DFT results

We ran transition-state theory on HSE06-D3(BJ)//r²SCAN+rVV10 on benzenethiol adsorbed on a-SiO2 with a surface OH coverage of 4.1 per nm² (1.45 nm² cell) (remark: not checked against measurements; one patch of a glass that a learned potential made; the slab has a lower form) and found that its Arrhenius activation energy of molecular desorption (250 °C) is 0.99 eV, its log10 of the rate constant of molecular desorption in s⁻¹ (150 °C) is 5.6, its log10 of the rate constant of molecular desorption in s⁻¹ (250 °C) is 7.9, its log10 of the rate constant of molecular desorption in s⁻¹ (350 °C) is 9.4 and its log10 of the rate constant of molecular desorption in s⁻¹ (450 °C) is 10.5.